Computed values

## ordered Ta₀.₅Nb₀.₅S₂ (R3m)
optB86b-vdW results
cell volume per atom: 19.1 Å³ per atom